First-principles data

O6Sn2TiZr [P4mm] by DFT (LDA) (remark: doubtful) => me* 0.89 m₀
Al3As2P [I-4m2] by DFT (LDA) (remark: doubtful) => me* 0.33 m₀
MgNiO2 [R-3m], +2.4% biaxial strain in the (0001) plane by DFT-PBEsol => me* 1.82 m₀
alpha-AlH6Li3, +3% uniaxial strain along [0001] by DFT-PBE => me* 0.63 m₀
Ruddlesden-Popper O4Sr2Zr, +0.8% biaxial strain in the (001) plane by revTPSS (remark: doubtful) => me* 0.53 m₀
Mg3O5Zn2 [R-3m] by PBE+U => me* 0.31 m₀
F6HgPt [R-3m] by GLLB-SC => me* 1.08 m₀
AlGaO3 [R3c] by DFT-PBEsol => me* 0.33 m₀
O13Pb4Sb2Ti2 [Imm2], +1.5% biaxial strain in the (100) plane by DFT-PBE => me* 0.32 m₀
MnN2Si [Pna21], +1% biaxial strain in the (010) plane, other dimensions held by DFT-r2SCAN => me* 2.79 m₀
pyrochlore Mn2O7Y2, -0.75% uniaxial strain along [001] by DFT-PBEsol => me* 1.11 m₀
KO6ScZr2 [Amm2] by DFT-r2SCAN => me* 1.63 m₀
CuAlCl4 [P-42c], +1.5% shear strain between [001] and [110] by DFT-PBEsol => me* 0.40 m₀
moganite (O2Si), +2% uniaxial strain along [001] by DFT-r2SCAN => me* 0.50 m₀; vs experimental value: O2Si (amorphous): electron mass 0.5 m_e (film, tunnelling effective mass, thermally grown thin oxide, Fowler-Nordheim tunnelling)
BeF4NaRb [P63] by DFT-PBEsol => me* 0.60 m₀
Br4HgZn, 2D sheet by SCAN => me* 0.45 m₀